{"formula": "scandium aluminum fluoride (Sc2AlF9)", "sg": "P-3m1, trigonal", "xc": "DFT-r2SCAN", "remark": "doubtful", "conduction-band effective mass [m0]": 3.51}
{"formula": "Ag2TlInI4", "sg": "P2/m", "xc": "DFT-r2SCAN", "atomic volume [Å³ per atom]": 35}
{"formula": "WCu5", "sg": "R32", "xc": "DFT-PBEsol", "remark": "doubtful: the cells may be in different spin or electronic states, so their differences needn't come from the stated change", "ρ × λ parallel to the c axis [10⁻¹⁶ Ω m²]": 11.78}
{"formula": "Sr3SeO6", "sg": "R-3", "xc": "DFT-HSE06", "theoretical Eg (direct) [eV]": 4.869}
{"formula": "palladium lead fluoride (PdPbF6)", "sg": "R-3, rhombohedral", "case": "+2% biaxial strain in the (0001) plane", "xc": "DFT-r2SCAN", "lattice constant c [Å]": 14.96, "crystal density [g/cm3]": 5.608, "average distance from each atom to its closest neighbor [Å]": 1.986, "minimum first-shell distance around Pb [Å]": 2.458, "d_max from Pb to its first coordination shell [Å]": 2.458, "εzz (z normal to the (0001) plane) [%]": -1.410}
{"formula": "Zr-Pd-Cu-Al compound Zr3PdCu2Al3", "sg": "P-62m, hexagonal", "xc": "DFT-r2SCAN", "formation enthalpy [eV atom⁻¹]": -0.6}
{"formula": "cesium gold selenide (CsAuSe3)", "sg": "C2/c, monoclinic", "case": "+1.2% shear strain between [001] and [010]", "xc": "PET-OMAD-S (machine-learned potential)", "strain-induced change in total energy [meV/atom]": 0.064, "tangential stress [GPa]": 0.051}
{"formula": "Nb-Pt-Ga compound NbPtGa", "sg": "F-43m, cubic", "xc": "PET-OMAD-S (machine-learned potential)", "lowest optical-branch frequency at the BZ center (negative for an imaginary mode) [1/cm]": 193.9, "directionally averaged lattice thermal conductivity κL at 300 K [W/(m K)]": 21.08, "average lattice thermal conductivity of the isotopically pure crystal at 300 K [W/(m K)]": 21.42}
{"formula": "W-Mo-Al compound WMoAl2", "sg": "Cmmm, orthorhombic", "xc": "DFT-PBEsol", "density of states N(E) averaged over approximately EF ± 0.2 eV [states/eV per atom]": 0.610, "average Fermi velocity [10⁵ m/s]": 6.577, "direction-averaged ωp [eV]": 7.437, "ρ × λ (directional average) [10⁻¹⁶ Ω m²]": 6.865}
{"formula": "OsCs2O2Cl4", "sg": "C2/m, monoclinic", "xc": "DFT-r2SCAN", "lowest optical-branch frequency at the BZ center (negative for an imaginary mode) [1/cm]": 31.23, "ε∞ (isotropic average)": 2.994, "polarization-averaged long-wavelength refractive index": 1.730}
{"formula": "Re2S2TeSe", "sg": "Imm2", "xc": "MACE-MPA-0 (machine-learned potential)", "isotropic shear modulus μ (Hill approximation) [GPa]": 41.64, "Hill-averaged Young's modulus [GPa]": 107.2, "frequency of the highest optical mode at Γ in the computed cell [1/cm]": 434.6, "mixing energy relative to ReSTe and ReSSe in the F-43m structure [meV/atom]": 5.563, "Poisson's ratio (Voigt–Reuss–Hill average)": 0.288, "aggregate compressional wave velocity VP [km s⁻¹]": 4.021}
{"formula": "V4Ta2C3N3", "sg": "P3m1, trigonal", "xc": "MACE-MPA-0 (machine-learned potential)", "lowest optical-branch frequency at the BZ center (negative for an imaginary mode) [1/cm]": 49.57}
{"formula": "Eu2SeTe", "sg": "Pmmn", "xc": "DFT-PBEsol", "remark": "without LO-TO splitting", "highest-frequency Γ mode without LO–TO splitting [1/cm]": 150}
{"formula": "barium manganese tungsten oxide (BaMnWO6)", "sg": "P312, trigonal", "case": "+1% uniaxial strain along [11-20]", "xc": "CHGNet 0.3.0 (machine-learned potential)", "remark": "without LO-TO splitting", "highest-frequency Γ mode without LO–TO splitting [1/cm]": 695}
{"formula": "V-Mo compound VMo", "sg": "Imma, orthorhombic", "xc": "DFT-r2SCAN", "remark": "without LO-TO splitting", "highest-frequency Γ mode without LO–TO splitting [1/cm]": 292}
{"formula": "MoVSSe3", "sg": "P3m1, trigonal", "case": "on the lattice of NbMoSSe3", "xc": "r²SCAN+D3(BJ)", "theoretical band gap [eV]": 0.0}